r2SCAN run on Ba2LaF8 (Immm) finished: average Ba Bader charge = 1.74 e, average La Bader charge = 2.40 e, average F Bader charge = -0.73 e